PBEsol+DMFT run on ScInMnSe3 (Cmcm) (remark: not the ground state) finished: largest lasting moment of a d shell in the paramagnet = 4.104 μB, largest instantaneous moment of a d shell = 4.185 μB
PBEsol+DMFT run on SrCaRu2O6 (Amm2) finished: largest lasting moment of a d shell in the paramagnet = 1.480 μB, largest instantaneous moment of a d shell = 1.954 μB